## Mn6Ga2C (P4/mmm)
r2SCAN results
field gradient Vzz (Ga): 0.59 ×10²¹ V/m²
field gradient's asymmetry (Ga): 0.00
quadrupole coupling size (Ga): 2.42 MHz
highest NQR line (Ga): 1.21 MHz
field gradient Vzz (C): 0.20 ×10²¹ V/m²
field gradient's asymmetry (C): 0.00

## BaFe₂OS₂ (Pmmn, No. 59)
r2SCAN results
electron density of states mass: 5.3 m_e
effective density of conduction states at 300 K: 3.1e+20 per cm³
distance to the next conduction band of its spin: 0.00 eV
hole mass: 10 m_e
hole density of states mass: 15 m_e
effective density of valence states at 300 K: 1.4e+21 per cm³

## ammonium metaarsenite (P2₁/c, No. 14)
r2SCAN+rVV10 results
bulk modulus: 26 GPa

## ZnFeIrO6 (P-31c)
r2SCAN+U results
bulk modulus: 137 GPa